First-principles data

* MnNiCoPd in P4mm: r2SCAN meta-GGA net spin moment 1.72 Bohr magnetons per atom
* HfZrTi2Si4 in Pmm2, orthorhombic: r2SCAN meta-GGA computed bandgap 0.00 eV
* Hf2Ni2Sn in P42/mnm: DFT (PBE) enthalpy of formation -0.58 eV/atom
* Cs2Te3 in Cmc21: DFT-LDA me* 0.60 m_e
* Ga8P5As3 in Pm, +1% biaxial strain in the (100) plane: DFT (PBE) atomic volume 22.2 Å³/atom
* Ta2As3 in Pnma, orthorhombic: LAK (remark: doubtful: it includes the strain energy of another functional's geometry) enthalpy of formation -0.19 eV/atom
* Sn4CuAu3 in P-3m1, +2% biaxial strain in the (0001) plane: PW91 electronic DOS g(EF) 0.359 states/eV per atom
* Hf2TiSiO8 in I-4m2, tetragonal, +3.6% [110]/[001] shear strain: PET-OMAD-S (machine-learned potential) strain energy Es 2.625 meV/atom, shear stress τ 2.099 GPa